Within DFT-PBE, Al3B5Ge in Amm2 is found to have a density of states within about 0.2 eV of the Fermi level of 0.194 states/eV per atom.
TiMoN2 in P-3m1 was studied in PBE+SOC, where its density of states within about 0.2 eV of the Fermi level equals 0.295 states/eV per atom and its mean Fermi velocity equals 3.507 10⁵ m/s.
TaNbC in P3m1 (+4.5% biaxial strain in the (10-10) plane, other dimensions held) was studied in DFT-r2SCAN (remark: doubtful: the k-mesh, or the interpolation on it, may be too coarse), where its density of states within about 0.2 eV of the Fermi level equals 0.219 states/eV per atom.
PbHgSSe in Pmm2 (at 6 GPa) was studied in DFT (LDA), where its density of states within about 0.2 eV of the Fermi level equals 0.214 states/eV per atom and its mean Fermi velocity equals 8.058 10⁵ m/s.